Computed values

[r2SCAN+U] orthorhombic Fe2GeO5 in Pbam, no. 55: maximum atomic magnetic moment μ_max = 3.99 μ_B, saturation magnetisation μ_0M_s = 0.00 T, energy change from FM to the most stable non-FM ordering = -207 meV per magnetic atom
[r2SCAN] BeWMoN4 in R3m: crystallographic density D_x = 8.95 g/cm³, energy relative to the most stable decomposition products = 64 meV per atom, cohesive energy of the solid = 5.88 eV per atom
[r2SCAN+U] rhombohedral MgZnFe4O8 in R3m, no. 160: mean atomic volume = 10.6 Å3/atom
[r2SCAN+U] monoclinic sodium manganese(III) oxide in P21/c, no. 14: current spin polarization along the optimal direction = 0.00 %, maximal altermagnetic spin-splitting energy = 0.00 eV, average altermagnetic spin splitting = 0.000 eV, stabilization energy of the best altermagnetic state over the best non-altermagnetic state = -0.2 meV per magnetic atom
[r2SCAN+rVV10] rhombohedral cobalt(III) oxide hydroxide in R3m, no. 160, (0001) facet, no spin (remark: may be polar): surface energy per unit area = 1.07 J m-2
[r2SCAN] NaCl-type magnesium polonide, (2 1 0) facet: surface energy per unit area = 0.32 J m-2
[r2SCAN] orthorhombic CuIr2O5 in Pmma, no. 51: formation energy from the elements = -0.86 eV per atom
[r2SCAN] trigonal TaGaC in P3m1, no. 156: crystallographic density D_x = 10.90 g/cm³, energy relative to the most stable decomposition products = 55 meV per atom, cohesive energy of the solid = 6.54 eV per atom, electronic DOS g(E_F) = 0.31 per eV per atom
[PET-MAD, harmonic, on a structure that the potential relaxed and DFT didn't] tetragonal ScRuMoO6 in P-421m, no. 113: lowest Γ-point optical phonon frequency from a machine-learned potential (negative if imaginary) = 102 cm^-1, highest Γ-point phonon frequency without LO-TO splitting (machine-learning potential) = 776 cm^-1, lowest cell-doubling zone-boundary phonon frequency (MLIP, imaginary modes shown as negative) = 62 cm^-1, largest imaginary phonon frequency from a machine-learning potential (given as negative, 0 if none) = 0 cm^-1, MLIP maximum phonon frequency = 776 cm^-1, average vibrational frequency calculated with a machine-learned force field = 370 cm^-1
[r2SCAN+rVV10] triclinic Ir2WTe6 in P-1, no. 2: mean atomic volume = 25.7 Å3/atom
[r2SCAN] orthorhombic barium titanium selenide in Cmc21, no. 36: total magnetic moment per atom = 0.00 μB per atom
[PBEsol+DMFT at 600 K with a fixed double counting, paramagnetic] tetragonal NiPd5P in P4/mmm, no. 123, double counting: fixed, bands: pbesol, kelvin: 600: charge gap of the paramagnetic DMFT solution = 0.0 eV, m*/m_DFT from DMFT = 1.86, electronic specific heat coefficient γ per formula unit from dynamical mean-field theory = 17.5 mJ/(mol K²), maximum persistent local moment μ_loc (one Cartesian component, paramagnetic DMFT) = 0.68 μ_B, maximum DMFT instantaneous local moment √⟨m_z²⟩ = 1.08 μ_B
[r2SCAN+rVV10] monoclinic ScMg3TiSb4 in Pm, no. 6: total magnetic moment per atom = 0.00 μB per atom
[r2SCAN+U] rhombohedral Ni6FeO7 in R-3, no. 148 (remark: not an altermagnet): current spin polarization along the optimal direction = 0.00 %, maximal altermagnetic spin-splitting energy = 0.00 eV, average altermagnetic spin splitting = 0.000 eV
[HSE06] Cs4(CN)I3 in Cm: theoretical band gap = 5.00 eV
[r2SCAN+rVV10] InSn in P6/mmm: theoretical band gap = 0.00 eV [experiment: InSn (phase not stated): band gap = 0 eV (a metal, no gap)]
[r2SCAN] rhombohedral InGa(BO3)2 in R-3, no. 148: theoretical smallest direct band-gap energy E_g,dir = 4.44 eV
[PBEsol+DMFT at 600 K] monoclinic CaYTi2O6 in Pc, no. 7: proportion of the DMFT states at the poorer bandgap edge belonging to one kind of magnetic ion = 56 %
[r2SCAN] YMn2AlGe in I4mm: bulk modulus = 80 GPa
[r2SCAN] orthorhombic Zr2SiN4 in Pmna, no. 53: mean atomic volume = 12.3 Å3/atom
[HSE06] K3AsSe2S2 in Pnma: mean atomic volume = 31.0 Å3/atom
[r2SCAN+U] monoclinic KY2NiO4 in C2/m, no. 12: theoretical smallest direct band-gap energy E_g,dir = 2.46 eV
[r2SCAN+U] rhombohedral CoSc2ZrO6 in R3, no. 146: maximum atomic magnetic moment μ_max = 2.61 μ_B, saturation magnetisation μ_0M_s = 0.00 T, energy change from FM to the most stable non-FM ordering = -1 meV per magnetic atom
[r2SCAN] orthorhombic Pd6Sn2Ge in Pnma, no. 62 (remark: the crystal is unstable): energy released in the reaction with solid sulfur = 0.54 eV per S atom
[r2SCAN] tetragonal Mn2GaPo in P4/nmm, no. 129: maximum atomic magnetic moment μ_max = 3.91 μ_B, saturation magnetisation μ_0M_s = 0.00 T, abs((N_↑ − N_↓)/(N_↑ + N_↓)) at E_F = 0.00 %, energy change from FM to the most stable non-FM ordering = -130 meV per magnetic atom
[r2SCAN] tetragonal Tc2ZnSi3 in P4mm, no. 99: G = 163 GPa, elastic modulus (E) = 389 GPa
[r2SCAN+U] monoclinic Ni2Sc2O5 in P21/c, no. 14: formation energy from the elements = -2.69 eV per atom
[HSE06] Zr3MoN5 in P21/m: total magnetic moment per atom = 0.00 μB per atom
[r2SCAN+rVV10] monoclinic AuScTe3 in P2/m, no. 10: mean atomic volume = 29.4 Å3/atom
[r2SCAN] tetragonal MnNi4Be2Ga in P4/mmm, no. 123: G = 100 GPa, elastic modulus (E) = 252 GPa
[r2SCAN] cubic Si7C in P-43m, no. 215: crystallographic density D_x = 2.50 g/cm³, energy relative to the most stable decomposition products = 261 meV per atom, cohesive energy of the solid = 4.85 eV per atom, electronic DOS g(E_F) = 0.02 per eV per atom
[r2SCAN+rVV10] tetragonal ZrNbFe4Sn2 in P4/mmm, no. 123, (1 0 0) facet: surface energy per unit area = 1.92 J m-2